a-InGaZnO4 (cooling rate 3 K/ps), O atom (bonded to 2 Ga and 1 Zn; 2.48 Å from the defect) at an O vacancy holding two H (charge 0; as two H on metals; the missing O was bonded to 3 Ga; nearest metals Ga at 1.6 Å, Ga at 2.1 Å, Ga at 2.8 Å, Ga at 2.9 Å and Zn at 3.3 Å)
functional: HSE06 on r2SCAN geometries
remark: such values missed their lab check; a learned potential made the glass; includes a lasting rearrangement of the glass
quadrupole coupling C_Q of ¹⁷O: -4.54 MHz